Computed values

* β-Si3N4(0001) with 6.0 NH2 and 6.0 NH per nm², reaction N-H* + SiMe4 → N-SiMe3* + CH4 (first ligand exchange), 1.50 nm² cell: r²SCAN+rVV10 length of the new silicon–nitrogen bond in the reaction product 1.72 Å
* interstitial fluorine just below the Si/Ti-terminated (0001) surface of Ti₅Si₃, weakest-bound F at 10.4 atoms/nm² (5/cell), most stable subsurface site at depth ≤ 2.15 Å, others still adsorbed: rev-vdW-DF2 (remark: this method missed its lab check on pure metals; reference state: metastable, as a structure with one of the layer's atoms under the surface lies lower) energy difference ΔE with respect to F at the surface adsorption site -1.32 eV
* Nb₄N₃ (#139), Fᵢ center, F at its most stable position, relative to F₂ gas: r²SCAN+rVV10 on rescaled r²SCAN geometries (remark: not checked against measurements; the lowest interstitial has a host atom off its site, which may take a high barrier to reach) dissolution energy neglecting zero-point vibrations -1.19 eV, ΔE_sol (with r2SCAN ZPE correction) -1.18 eV
* C on O's site with added H near the interface of amorphous Al2O3 on β-Ga2O3(-201), 3.4 Å into the β-Ga2O3 from interface 1: DFT (r2SCAN) (remark: one site in one model; includes a wider rearrangement of the stack; an unsure charge correction; its depth differs with its charge; the passivant doesn't stay bonded at the defect; not checked against measurements) binding energy of H relative to a free H atom (positive if bound), charge state +4 before and after binding 1.73 eV, binding energy (positive if bound) relative to a free H atom (Fermi level at the VBM of β-Ga2O3) 3.89 eV
* polar orthorhombic (Pca21) HfO2 with Y on 6.25% of the cation sites and compensating vacancies on 1.56% of the O sites, with the dopants filling adjacent cation planes in turn, normal to the polar phase's b axis, stress-free, Hf30Y2O63 cell, single domain, axis 1 the long one and 3 along the polarization as counted from fluorite: DFT (PBEsol) (remark: not checked against measurements) elastic modulus C44 86 GPa, elastic modulus C55 80 GPa, elastic modulus C66 119 GPa
* amorphous mixed oxide of indium, gallium and zinc in the atomic proportions 2:1:2, O atom (bonded to 2 In and 1 Zn; to 3 In and 1 Zn without the defect; 2.54 Å from the defect) at an O vacancy holding one H (charge +1; as H on metal; the missing O was bonded to 1 In and 3 Zn; nearest metals Zn at 1.9 Å, Zn at 2.3 Å, Zn at 2.5 Å, In at 2.8 Å and Zn at 3.8 Å): HSE06 on r²SCAN geometries (remark: such values missed their lab check; a learned potential made the glass) ¹⁷O QCC (C_Q) 5.29 MHz
* non-crystalline Na₂Si₂O₅, reaction Si-O + HF → Si-F + H-O of one molecule with one Si-O bond, attack on Si bonded to 4 O, cleaving one typical 1.64 Å bond to O that bridges 2 Si at 130°: r²SCAN+rVV10 (remark: barely checked against measurements; a learned potential made the glass; other bonds change too; probably about 0.2 eV too low, to judge by coupled cluster on molecules; the search is unsure in glasses with a metal; the highest of 2 saddles; includes the molecule's move from another atom, where it may react more easily) barrier to reaction from the molecule's energetically most favourable state beside the bond 1.83 eV
* tetragonal rutile SnO₂, Zn_Sn center, charge +2, spin 2, about C2v symmetry, nucleus: Sn with 6 O at 2.01 to 2.16 Å, 2.16 Å from the atom with the most spin, mean of 2 alike: hybrid DFT (HSE06) (remark: a lower, rearranged state exists; the isotropic part lacks core polarization) ¹¹⁹Sn isotropic hyperfine parameter 37.3 MHz, anisotropic ¹¹⁹Sn hyperfine coupling constant b (A∥ = a + 2b) 1.30 MHz
* Sc-substituted InAs (F-43m, 3.12% Sc occupancy on the In site, 5.6×10²⁰ cm⁻³), periodic doping, neutral charge state, lattice vectors held at pristine r2SCAN+rVV10 values, SOC off: LAK on r²SCAN geometries (remark: not checked against measurements) impurity potential seen by electrons 1.27 eV from EC at a crystal momentum transfer of 0.90 Å⁻¹ (rms matrix element × V_cell) 110 eV Å³
* otherwise H-covered Si(110), band of the symmetric Sn-Cl stretch of Cl bonded to Sn (mixed with the motion of the slab's own bonds; 2 modes per cell) at the reacting site after the step SnCl4(g) → SnCl3* + Cl* (at two bonded surface atoms (bare Si and bare Si)), 1.3 nm² cell: DFT (PBEsol) (remark: not checked against measurements; the product may have lower forms; less sure, as it couples to atoms that were held) infrared intensity per cell for polarization perpendicular to the surface 13 km/mol
* α-GaN, Zn_Ga–Li_Ga complex, μ_tot(q = 0) = 1 μB, μ_tot(q = -1) = 2 μB, q = 0 in a metastable atomic configuration: HISS (remark: may be a broken-symmetry spin state) ΔQ (0/-1) 1.99 amu^½ Å, maximum displacement of any atom between the q = 0 and q = -1 geometries 0.26 Å
* amorphous Al₂O₃ layer between (110)-oriented molybdenum electrodes with an additional 6.2 oxygen atoms per square nanometre, Mo atom (bonded to 3 O at 2.18 to 2.40 Å and 7 Mo at 2.63 to 3.29 Å; 3.1 Å from the defect's centre; in the electrode's outer plane) at La on Mo's site (0.6 Å outside the electrode's outer plane) in a stack: r²SCAN ΔSCF (remark: atoms' shifts narrowly missed their lab check; one small model of the interface; the stack has a lower, rebuilt form) Mo 3d chemical shift relative to the same atom in the absence of the defect -0.17 eV
* F migration along the Σ5 (210)[001] symmetric tilt grain boundary in fcc Ir: DFT (PBEsol) (remark: the same calculation in r2SCAN missed its lab check) segregation energy referenced to the solute's lowest-energy site in bulk Ir (negative values favor segregation) -1.43 eV
* amorphous In₃GaZn₂O₈ with an amorphous HfO₂ overlayer, Hf atom (bonded to 6 O at 2.04 to 2.20 Å; 2.4 Å from the defect's centre; 1.3 Å into the amorphous HfO2 from the interface) at an O vacancy (charge 0; 0.7 Å into the amorphous In3GaZn2O8 from the interface) in a stack: r²SCAN ΔSCF on HSE06 geometries (remark: atoms' shifts narrowly missed their lab check; one small model of the interface; the frozen core made Hf's shifts 21% too large in test molecules) Hf 4f chemical shift relative to the same atom in the absence of the defect -0.08 eV
* 4H-SiC, Fᵢ–P_Si complex, 4H polytype, charge +1, spin 1/2, on the quasi-cubic site of Si, about C1 symmetry, nucleus: F with 1 Si at 1.64 Å, part of the defect, 2.02 Å from the atom with the most spin: r²SCAN on HSE06 geometries (remark: this charge is never the stable one; in a test radical the isotropic part was over 25% off the all-electron value) isotropic ¹⁹F hyperfine coupling constant 712 MHz, ¹⁹F dipolar hyperfine coupling T (A∥ = A_iso + 2T) 152 MHz
* Ni atom dissolved interstitially in amorphous Nb₂O₅, mean of per-cell minimum-energy sites: DD-PBE0 on r²SCAN geometries (remark: not checked against measurements; a learned potential made the glass) ε(+3/+2) − Ev 1.57 eV
* amorphous mixed oxide of indium, gallium and zinc in the atomic proportions 1:1:4, In atom (bonded to 6 O; 3.85 Å from the defect) at an O vacancy with one H 3.0 Å away (charge -1; as H on metal; the missing O was bonded to 1 In and 2 Zn; the metals nearest to the vacant site are In at 1.5 Å, Zn at 1.7 Å, Zn at 2.6 Å, Ga at 3.1 Å and Zn at 3.1 Å): HSE06 on r²SCAN geometries (remark: such values missed their lab check, which had only other elements; a learned potential made the glass; metals trap two of the electrons, and in HSE06 such forms are almost never as stable as charge +1) quadrupole coupling constant C_Q of ¹¹⁵In 250 MHz
* amorphous HfO2 with 6.7 OH per nm², C atom (in C2H6ClSi; bonded to 3 H and Si; one of 2 alike) of reacted SiMe2Cl2 (split into C2H6ClSi (on O) and Cl (on Hf)), coverage 0.84 per nm²: PBEsol ΔSCF on r²SCAN+rVV10 geometries (remark: not checked against measurements; one small patch, and a learned potential made the glass; other products may be lower) core-level C 1s binding-energy shift (relative to C bonded to 3 H and Si in gaseous SiMe2Cl2) -1.75 eV
* Ag segregated to the coincidence interface between Cu(111) and W(110), 1.11 nm² of interface per solute atom, supercell with 10:8 surface cells, rotation angle 5.3°, in-plane strains in W of -0.3% and -2.3%: RPBE (remark: the same calculation in r2SCAN missed its lab check; an idealized interface, with no sites tried inside the W; the conductor would break within itself first) Rice-Wang embrittlement energy per solute atom, signed negative for embrittlers and positive for cohesion enhancers, solute ending up on the W fracture surface -0.63 eV
* the gas-phase ligand exchange TaH2Br3 + AlH3 → TaH3Br2 + AlH2Br: PW6B95-D3(BJ)//ωB97X-D3(BJ) (remark: not checked against measurements) 298 K reaction enthalpy -1.5 kJ mol⁻¹
* WOCl₄ adsorbate on a tetragonal WSi₂(112) slab with Si termination and a pre-existing Si adlayer of 14.5 atoms/nm², cell cross-section 1.24 nm^2: RPBE//rev-vdW-DF2 (remark: the same calculation in rev-vdW-DF2 missed its lab check on clean surfaces; the surface itself rearranges; the layer rearranges into a lower form than its reference; an adsorbed state may be short-lived; the search may have missed a lower arrangement of the layer; the clean surface was searched harder than the layer) change in adsorption energy relative to the clean surface (positive = weaker binding) 0.63 eV
* alpha-Al₂O₃ (#167), Ge_Al–Cl_O complex, charge -1, spin 1/2, about C1 symmetry, nucleus: Ge with 3 O at 2.01 to 2.10 Å and 1 Cl at 2.65 Å, part of the defect and with the most spin: hybrid DFT (HSE06) (remark: the isotropic part lacks core polarization) smallest-magnitude principal value of the ⁷³Ge hyperfine tensor -62.2 MHz, ⁷³Ge hyperfine principal value A2 (ordered by magnitude) 67.5 MHz, ⁷³Ge principal hyperfine coupling constant (largest in magnitude) 67.5 MHz
* (101)-oriented alpha-cristobalite SiO₂ with 4.9 Q3 Si-OH surface sites per nm², band of the torsion of OH bonded to Si (one mode per cell) at the reacting site before the step O-HfI3* + H2S → O-HfI2(SH)* + HI (earlier: HfI4 binds at O-H and loses I as HI), supercell cross-section 1.6 nm²: r²SCAN+rVV10 (remark: not checked against measurements) infrared intensity per cell for polarization perpendicular to the surface 0.1 km/mol
* amorphous indium-gallium oxide (3:1 In:Ga), O atom (bonded to 3 In and 1 Ga; 2.88 Å from the defect) at interstitial H (charge +1; as a hydroxyl; nearest metals Ga at 2.4 Å, In at 2.6 Å, In at 2.7 Å, In at 2.8 Å and In at 3.1 Å): DFT (r2SCAN) (remark: not checked against measurements; a learned potential made the glass; without the cell's charged background, about 0.2 eV higher per unit of positive charge; with the core hole its sign may differ) O 1s binding energy shift in the initial-state approximation, relative to the O mean in the pristine film -0.06 eV, initial-state contribution to the O 1s binding energy shift, referenced to the same atom with no defect present 0.15 eV
* one He atom on free-standing graphene with a divacancy rebuilt as three pentagons and three heptagons: r²SCAN+rVV10 (remark: r2SCAN+rVV10 missed its lab check on the few such cases measured) ΔETS for permeation (vs. free gas) 4.76 eV, adsorption energy E_ads in the physisorbed state (negative when bound) -0.016 eV, permeation barrier from the physisorbed state 4.77 eV
* clean NiAl(110) surface, C atom (bonded to 3 H and N; one of 6 alike) of intact adsorbed SiH(NMe2)3, adsorbed at an areal density of 1.08/nm²: r²SCAN ΔSCF on r²SCAN+rVV10 geometries (remark: not checked against measurements; at best metastable, as a reacted form is lower; the hole is probably overscreened in this small cell) C 1s CLS (ref.: C bonded to 3 H and N in SiH(NMe2)3 gas, WF of adsorbate-free surface added) -0.04 eV
* N₂H₄* → NH₂NH* + H* on Ru(0001) with 1.3 1,5-cyclooctadiene molecules per nm² preadsorbed, 1.59 nm² cell, cod: 1,5-cyclooctadiene: optB88-vdW//rev-vdW-DF2 (remark: the same calculation in rev-vdW-DF2 missed its lab check on clean surfaces' barriers; any barrier to entering the layer is left out) apparent activation barrier, referenced to the gas-phase reactant -0.38 eV
* NiSi (Pnma), C trapped at a vacancy of Si, C next to 5 Ni: DFT (r2SCAN) partial charge on carbon from Bader analysis -0.71 e, volume of the C atom's Bader basin 9.7 Å^3
* K atom dissolved interstitially in amorphous MoN, relaxed from the largest voids, site-averaged: PBEsol on r²SCAN geometries (remark: not checked against measurements; a learned potential made the glass; the glass settled further at some sites; an estimate, as the glass settled further at some sites) heat of solution relative to bulk K 1.98 eV
* amorphous mixed oxide of indium, gallium and zinc in the atomic proportions 1:3:2, Ga atom (neighbours O at 1.82, 1.84, 1.87 and 1.89 Å; nearest metal Zn at 2.81 Å; 2.32 Å from the defect) at interstitial H (charge +1; as a hydroxyl; nearest metals Ga at 2.3 Å, Zn at 2.4 Å, Zn at 2.4 Å, Ga at 2.7 Å and Zn at 2.7 Å): LAK ΔSCF on r²SCAN geometries (remark: not checked against measurements; a learned potential made the glass; without the cell's charged background, about 0.2 eV higher per unit of positive charge) ΔBE(Ga 2p) relative to the Ga mean in the defect-free film -0.04 eV
* fluorinated bixbyite In2O3(111), with 3.4 F per nm², reaction In* + 3 F* + 2 Htfac(g) → In vacancy + InF(tfac)2(g) + 2 HF(g) (tfac = trifluoroacetylacetonate) at a top In atom (originally bonded to 3 O and 3 F), 1.78 nm² cell: rev-vdW-DF2//r²SCAN+rVV10 (remark: r2SCAN+rVV10 missed its lab check on which materials etch) energy change of the overall reaction per etched atom 4.54 eV
* amorphous Si₂N₂O terminated with 1.7 NH₂, 3.4 OH and 3.4 NH per nm², C atom (in CO; bonded to O, and to N and Si of the surface) of reacted CO (turned into CH2NO (with NH2 from the slab, on Si)), adsorbed at an areal density of 0.85/nm²: r²SCAN ΔSCF on r²SCAN+rVV10 geometries (remark: not checked against measurements; one small patch, and a learned potential made the glass; the surface is metastable, as it has a lower form; other products may be lower) C 1s binding-energy shift excluding final-state relaxation, relative to C bound to O in gaseous CO -0.56 eV